First-principles data

P-1 Mg2V2O7(010) on C2/c Y2MoO6(110) / r2SCAN+rVV10 with HSE06 band edges / valence band discontinuity ΔEv (positive if higher in the film) -1.04 eV / conduction band discontinuity ΔEc (positive if higher in the film) -0.148 eV
tetragonal ThBC in P4₁22 / r2SCAN+rVV10 / volume 15.1 Å^3/atom
1L-BiITe/1L-MoTe₂ / r2SCAN+rVV10 with HSE06 band edges (remark: this method failed a lab check: barrier for holes) / valence band discontinuity ΔEv (positive if higher in the bottom layer) 0.679 eV
BaSnO₃/KNbO₃ interface, strained to Ba₀.₅Pb₀.₅SnO₃ (001) / a dielectric-dependent hybrid with spin–orbit coupling (remark: this method failed a lab check: barrier for electrons) / conduction band discontinuity ΔEc (positive if higher in the second layer) 0.145 eV